compound & space group & system & theory & result \\
\hline
tetragonal Ti$_{4}$TaC$_{5}$ & I4/mmm & cell parameters taken from Zr$_{4}$TaC$_{5}$ & DFT (PBEsol) & density of states within about 0.2 eV of the Fermi level 0.248 states/eV per atom \\
tetragonal CrVCN & P4/mmm & cell parameters taken from CrTiCN & DFT-LDA & density of states within about 0.2 eV of the Fermi level 0.949 states/eV per atom; mean Fermi velocity 2.713 10⁵ m/s; spin polarisation near the Fermi level 17.29 %; largest spin moment on one atom 0.685 μB \\